Calculated properties

| formula | symmetry | method | resistivity times mean free path along worst axis [×10⁻¹⁶ Ω m²] |
|---|---|---|---|
| Tb$_{2}$Ni$_{2}$Sn | #127 | DFT-r2SCAN | 20.8 |
| La$_{8}$Zn | #139 | DFT-r2SCAN | 18.5 |
| CaRuB$_{4}$ | #55 | DFT-r2SCAN | 59.4 |
| Pd$_{8}$InP$_{2}$ | #12 | DFT-r2SCAN | 21.0 |